* Zn13CrO14(001) surface in P1, #1: PET-MAD adsorption energy of intact NH3 from a machine-learned potential, with geometries optimized by the same potential -0.96 eV
* La4ON(001) surface in P4/nmm, #129: PET-MAD adsorption energy of intact NH3 from a machine-learned potential, with geometries optimized by the same potential -0.55 eV